CoAl4 intermetallic (No. 87) was studied in PBE, where its density of states within about 0.2 eV of the Fermi energy equals 0.467 states/eV per atom.
Within PET-OMAD-S (machine-learned potential), NbHf7Si8 (niobium hafnium silicide) (No. 47) is found to have a lowest optical-branch frequency at the BZ center (negative for an imaginary mode) of -41.56 cm⁻¹.